DFT results

tetragonal As<sub>4</sub>Ga<sub>2</sub>SnZn [I-42m]
functional: SCAN
remark: doubtful: it includes the strain energy of another functional's geometry
formation enthalpy: -0.29 eV atom⁻¹

trigonal K<sub>2</sub>PbCl<sub>6</sub> (potassium hexachloroplumbate) [P-3m1]
functional: hybrid DFT (HSE06)
formation enthalpy: -1.34 eV atom⁻¹